{"compound": "TlSbF6", "space_group": "R-3m", "system": "started as C2/m", "method": "DD-RSH-CAM", "computed band gap [eV]": 8.3}